Compound & Symmetry & Case & Method & Remark & Result \\
\hline
Y2CoRu3 & R-3m & (01-12) surface, ending in half a plane of CoRu over Y & r2SCAN meta-GGA & - & local magnetic moment of the topmost Co atoms 1.85 μB \\
L10 MnPd & P4/mmm & (001) surface, ending in half a plane of Mn over Pd & r2SCAN meta-GGA & - & local magnetic moment of the topmost Mn atoms 4.28 μB \\
orthorhombic intermetallic EuPdTl$_{2}$ & Cmcm & (001) surface plane, outermost layer Tl, subsurface EuPd & r2SCAN meta-GGA & - & local magnetic moment of the topmost Eu atoms 6.88 μB \\
tetragonal intermetallic TmCr$_{4}$Al$_{8}$ & I4/mmm & (110) surface plane, outermost layer a half-occupied layer of Cr, subsurface 2 Al & r2SCAN meta-GGA & 4f moments left out & local magnetic moment of the topmost Cr atoms 3.40 μB \\
orthorhombic MgNiSnO$_{4}$ (magnesium nickel tin oxide) & Imma & (101) surface plane, outermost layer a half-occupied layer of Ni, subsurface Mg & r²SCAN+U & - & local magnetic moment of the topmost Ni atoms 1.55 μB \\
tetragonal CuCdF$_{4}$ (copper cadmium fluoride) & I4/mcm & (100) surface plane, outermost layer 2 F, subsurface CuCd & r2SCAN meta-GGA & - & local magnetic moment of the topmost Cu atoms 0.75 μB \\
orthorhombic VWO$_{4}$ (vanadium tungsten oxide) & Cmmm & (010) surface plane, outermost layer O, subsurface VWO$_{2}$ & r2SCAN meta-GGA & - & local magnetic moment of the topmost V atoms 1.51 μB \\
orthorhombic Eu$_{2}$CdAs$_{2}$ (europium cadmium arsenide) & Cmc2$_{1}$ & (100) surface plane, outermost layer Eu$_{2}$CdAs$_{2}$, subsurface Eu$_{2}$CdAs$_{2}$ & r²SCAN+rVV10 & - & local magnetic moment of the topmost Eu atoms 6.87 μB \\
hexagonal cesium nickel tribromide & P6$_{3}$/mmc & (11$\bar{2}$0) surface plane, outermost layer Br, subsurface CsNiBr & r²SCAN+U+rVV10 & - & local magnetic moment of the topmost Ni atoms 1.63 μB \\
monoclinic Ca$_{2}$LuRuO$_{6}$ (calcium lutetium ruthenium oxide) & P2$_{1}$/c & (10$\bar{1}$) surface plane, outermost layer O, subsurface O, O and Ca & r2SCAN meta-GGA & - & local magnetic moment of the topmost Ru atoms 1.38 μB \\
orthorhombic dicalcium ruthenate & Pbca & (001) surface plane, outermost layer O, subsurface Ca & r2SCAN meta-GGA & - & local magnetic moment of the topmost Ru atoms 1.07 μB \\
C30H26Cu3N4O10 & P-1 & (01-1) surface, ending in H (out of CH) over H (out of CH2), half a plane of H, C, C (out of CH) and 2 H & r²SCAN+rVV10 & - & local magnetic moment of the topmost Cu atoms 0.64 μB \\